Simulation summary

Crystal	Case	Functional	W–F distance (bond broken in the reaction) [Å]	Mayer bond index of the W-F bond that the reaction cleaves	H–Br distance (bond broken in the reaction) [Å]	Mayer bond index of the H-Br bond that the reaction cleaves	d(W–Br) for the bond formed by the reaction [Å]	Mayer bond order of the new W–Br bond made by the reaction
the product complex of the gas-phase protolysis WOF4 + HBr → WOBrF3 + HF	singlet	ωB97X-D3(BJ)	2.50	0.18	2.61	0.03	2.47	0.98